Compound	Space group	Case	Theory	Remark	Result
H2 on the pristine trigonal α-quartz SiO2 (0001) surface closed by siloxane bridges	-	not dissociated, surface concentration 0.70E14 cm-2	RPBE-D3//r²SCAN+rVV10	not checked against measurements	adsorption energy (negative if bound) -0.08 eV
second transition state in the aqueous cleavage of the Si-C bond of Si(OH)3-CH2Cl (a cluster model of a low-k film, as made or after a plasma) by OH⁻	-	3 further explicit waters, etchant at 1 mol/L, associative path; at this point: Si-C breaks and H transfer	ωB97M-V/SMD//B3LYP-D4	-	Si-C Wiberg bond order (bond to the leaving group) 0.17; intrinsic atomic orbital charge on the central Si 1.89 e; intrinsic atomic orbital charge on the leaving C -0.80 e
2H-MoSe2 (P63/mmc) substitutionally doped with niobium to 6.7×10²⁰ cm⁻³ (4.17% of the molybdenum sites)	-	bulk layered compound, periodic impurities in the neutral charge state, lattice vectors from r2SCAN+rVV10 before doping, SOC off	TASK on r²SCAN+rVV10 geometries	not checked against measurements	number of free holes per dopant 1
amorphous Ga-Zn oxide (Ga:Zn = 1:5)	-	Zn atom (neighbours O at 1.97, 1.97 and 2.27 Å; nearest metal Zn at 2.62 Å; 1.92 Å from the defect) with the most spin in its sphere at an O vacancy holding one H (charge 0; as H on metal; the missing O was bonded to 4 Zn; nearest metals Zn at 1.9 Å, Zn at 1.9 Å, Zn at 1.9 Å, Zn at 2.7 Å and Zn at 2.9 Å)	r2SCAN	a learned potential made the glass; it may ionize in a larger cell; this form is never the stable one in HSE06	net s spin on the atom (in its PAW sphere) 0.081 electrons; net p spin on the atom (in its PAW sphere) 0.055 electrons; net d spin on the atom (in its PAW sphere) 0.008 electrons
aq. reaction producing SiF(OH)(SiH3)(OSiH3) + H2 from HF + SiH(OH)(SiH3)(OSiH3)	-	in pure water, 1 M undissociated molecules, continuum solvation only	r²SCAN-D4/SMD//B3LYP-D4	checked against only a few measurements; the continuum hydrates HF too weakly	Gibbs energy of reaction at 25 °C -134.1 kJ/mol
Ir(111)-(2×2) with 0.25 ML of O in fcc sites	-	S atom (bonded to C, and to Ir of the surface) of intact adsorbed COS, at a coverage of 0.98/nm²	PBEsol ΔSCF on r²SCAN+rVV10 geometries	its lab check passed, but had no case like this; at best metastable, as a reacted form is lower	core-level S 2p3/2 binding energy (from the Fermi level, calibrated to one measured line) 161.38 eV
bare Mo(110)	-	ordered monolayer of the carboxylic acid C9H18O2 (R-COOH → RCOO* + ½ H2, R = octyl), 4.09 molecules per nm², 2 per cell	rev-vdW-DF2	this kind of calculation missed its lab check; such changes were mostly too negative; a carboxylate has bent over, and binds through its carbon too	change in work function on coating -0.81 eV
amorphous indium gallium zinc oxide with an atomic ratio of In:Ga:Zn = 1:3:2	-	O atom (bonded to 1 In, 1 Ga and 1 Zn; 2.99 Å from the defect) at interstitial H (charge -1; as a hydroxyl; nearest metals Zn at 2.6 Å, Ga at 2.6 Å, Ga at 2.7 Å, In at 3.3 Å and In at 3.3 Å)	r2SCAN	such values missed their lab check; a learned potential made the glass; metals trap two of the electrons, and in HSE06 such forms are almost never as stable as charge +1	quadrupole coupling C_Q of ¹⁷O 4.26 MHz; field-gradient asymmetry η 0.35
isolated neutral K–Sn diatomic system	-	lowest-lying state found, measured from the free-atom dissociation limit	scalar-relativistic MP2	not checked against measurements	interaction energy (1.3 Å apart) 52.38 eV; interaction energy (1.4 Å apart) 36.42 eV; interaction energy (1.5 Å apart) 25.42 eV; interaction energy (1.6 Å apart) 17.85 eV; interaction energy (1.8 Å apart) 9.004 eV; interaction energy (2 Å apart) 4.627 eV
NiSi	Pnma	Mo migration by the vacancy mechanism, on Ni's site, paired with a vacancy of Ni, axes b < a < c	RPBE on r²SCAN geometries	not checked against measurements; activation energies built on it missed their lab check	migration barrier (along [010]) 1.95 eV; upper bound on the migration barrier (in all three dimensions) 2.33 eV; top of the highest hop in which the guest moves (above the lowest guest-vacancy pair) 1.95 eV
amorphous Si3N4 with 4.3 NH2 and 4.3 NH per 100 Å² of surface	-	reaction N-H* + MoO2Cl2 → N-MoO2Cl* + HCl at a full inhibitor layer of CF3COOH (bound by CF3COOH + NH2* → C2O2F3* + NH3; 3.4 per nm²), in-plane cell area 1.16 nm², pressure of the gas 10 Pa	transition-state theory on optB88-vdW//r²SCAN+rVV10	not checked against measurements; its edge-sharing tetrahedra may be unusually reactive; one patch of a glass that a learned potential made; the slab has a lower form; with estimated vibrations	log10 of the net rate per site in s⁻¹, ignoring competing reactions (250 °C) -5.3; log10 of the net rate per site in s⁻¹, ignoring competing reactions (400 °C) -4.3; log10 of the net rate per site in s⁻¹, ignoring competing reactions (550 °C) -3.6
clean α-Al2O3(0001) slab	-	O atom (bonded to H and C, and to Al of the surface) of intact adsorbed iPrOH, at a coverage of 0.73/nm²	PBEsol ΔSCF on r²SCAN+rVV10 geometries	-	core-level O 1s binding energy (from the vacuum level of the adsorbate-free surface, calibrated to one measured line) 539.78 eV; core-level O 1s binding-energy shift (relative to the substrate's own line) 4.32 eV
amorphous HfO2 with 6.7 OH per nm²	-	reaction OH* + HCOOH → O2CH* + H2O, 1.19 nm² cell, gas at 10 Pa	transition-state theory on HSE06-D3(BJ)//r²SCAN+rVV10	r2SCAN+rVV10 missed its lab check on sticking probabilities; an upper limit; no saddle was found; one patch of a glass that a learned potential made	log10 of the reaction probability per collision (250 °C) 0.0
Si dangling bond (backed by three N) near the interface of SiO2 on Si3N4	-	2.0 Å into the amorphous Si3N4 from interface 1, Fermi level at the VBM of amorphous Si3N4, against H2 molecules	r2SCAN	one site in one model; not checked against measurements	formation energy from the H-passivated site (charge +1) 1.36 eV; formation energy from the H-passivated site (charge 0) 1.78 eV; formation energy from the H-passivated site (charge -1) 3.99 eV
a-InGaZnO4 obtained at a quenching rate of 3 K ps⁻¹	-	O atom (bonded to 2 Ga and 1 Zn; 2.97 Å from the defect) at an O vacancy holding two H (charge 0; as two H on metals; the missing O was bonded to 2 In and 1 Ga; nearest metals Ga at 1.9 Å, In at 2.0 Å, In at 2.5 Å, Zn at 3.1 Å and Ga at 3.4 Å)	r2SCAN	not checked against measurements; a learned potential made the glass; with the core hole its sign may differ	initial-state O 1s binding-energy shift (relative to its element's mean in the defect-free film) 0.12 eV; initial-state O 1s binding-energy shift (relative to the same atom without the defect) -0.06 eV
adsorbate layer of CN on Mo3Si(110) with Si termination	-	periodic surface cell of 1.35 square nanometres	rev-vdW-DF2	not checked against measurements; the surface itself rearranges	mean formation energy per adsorbate (8.9 per nm², against CH4(g), NH3(g) and H2(g)) 2.66 eV